Computed values

With ωB97M-V/SMD//B3LYP-D4, we obtain for the second transition state in the aqueous cleavage of the Si-O bond of Si(OH)3-OH by water (no further explicit waters, etchant at 1 mol/L, associative path; at this point: Si-O breaks and H transfer) a Si-O Wiberg bond order (bond to the leaving group) of 0.42, a central Si atomic charge (IAO) of 1.91 e and an IAO charge on the leaving O of -0.86 e.